Calculated properties

When the reaction AlH(CH3)2* → AlH(CH3)* + CH3* on Al/Sc-terminated Al3Sc(111) precovered with 10.3 Sc per nm² (1.16 nm² cell) is calculated with harmonic transition-state theory on r²SCAN+rVV10//rev-vdW-DF2 (remark: the same calculation in rev-vdW-DF2 missed its lab check on clean surfaces' barriers; the program warned about an electronic state; further bonds break past the saddle), the reactive sticking coefficient at 300 °C (log10) is 0.0. When the surface reaction IrCl(CO)3_ads → Ir(CO)3_ads + Cl_ads on Ir(111) with 7.8 × 10¹⁴ cm⁻² of preadsorbed Si (A = 1.03 nm²) is calculated with harmonic transition-state theory on RPBE//rev-vdW-DF2 (remark: the surface itself rearranges; may be too fast, as any rise to the separated fragments isn't counted), the reactive sticking coefficient at 300 °C (log10) is 0.0. When the surface reaction CH3CH2OH_ads → CH3CHOH_ads + H_ads on Ru(0001) with 5.9 × 10¹⁴ cm⁻² of preadsorbed Cl (A = 1.02 nm²) is calculated with harmonic transition-state theory on r²SCAN+rVV10//rev-vdW-DF2 (remark: the same calculation in rev-vdW-DF2 missed its lab check on clean surfaces' barriers; any barrier to entering the layer is left out), the log10 of the reactive sticking coefficient at 300 °C, neglecting site blocking by the layer is -2.2. When RhCl(CO)2* → Rh(CO)2* + Cl* on Rh(211) precovered with 7.5 CO/nm² (A = 1.07 nm²) is calculated with harmonic transition-state theory on optB88-vdW//rev-vdW-DF2 (remark: the same calculation in rev-vdW-DF2 missed its lab check on clean surfaces' barriers; any barrier to entering the layer is left out; may be too fast, as any rise to the separated fragments isn't counted), the log10 of the reactive sticking coefficient at 300 °C, neglecting site blocking by the layer is 0.0. We ran harmonic transition-state theory on RPBE//rev-vdW-DF2 on the reaction Ti(CH3)2Cp2* → Ti(CH3)2(Cp)* + (Cp)* on Si-terminated C54-TiSi2(111) precovered with 3.9 N(CH3)2 per nm² (A = 1.82 nm²) (remark: the search may have missed a lower arrangement of the layer; a lower path may have been missed; only an estimate, as no saddle converged; may be too fast, as any rise to the separated fragments isn't counted) and found that its log10 of the reactive sticking coefficient at 300 °C, neglecting site blocking by the layer is -30.5. We ran harmonic transition-state theory on optB88-vdW//rev-vdW-DF2 on the splitting of surface-bound SiH2Cl2 into adsorbed SiHCl2 and one hydrogen adatom on the silicon-terminated (10-12) face of TaSi2 precovered with 15.7 fluorine atoms per square nanometer (A = 1.53 nm²) (remark: the same calculation in rev-vdW-DF2 missed its lab check on clean surfaces' barriers; the layer has a lower arrangement that the search missed; the surface itself rearranges; counts from the reactant's rearranged layer; the search may have missed a lower arrangement of the layer; may include a further rebuilding of the surface) and found that its log10 of the reactive sticking coefficient at 300 °C, neglecting site blocking by the layer is -15.4. We ran harmonic transition-state theory on r²SCAN+rVV10//rev-vdW-DF2 on CH3OH* → CH2OH* + H* on Mo(321) precovered with 3.0 (CH3)3CN/nm² (A = 1.67 nm²) (remark: the same calculation in rev-vdW-DF2 missed its lab check on clean surfaces' barriers; the layer has a lower arrangement that the search missed; the layer rearranges into a higher form than its reference, and a lower one may exist; the search may have missed a lower arrangement of the layer; any barrier to entering the layer is left out) and found that its log10 of the reactive sticking coefficient at 300 °C, neglecting site blocking by the layer is -2.2. We ran harmonic transition-state theory on RPBE//rev-vdW-DF2 on the reaction Co(CH2CHCH2)(CO)3* → Co(CO)3* + CH2CHCH2* on Co/Si-terminated CoSi(100) precovered with 5.1 I per nm² (1.56 nm² cell) (remark: any barrier to entering the layer is left out; may be too fast, as any rise to the separated fragments isn't counted) and found that its log10 of the reactive sticking coefficient at 300 °C, neglecting site blocking by the layer is -32.9.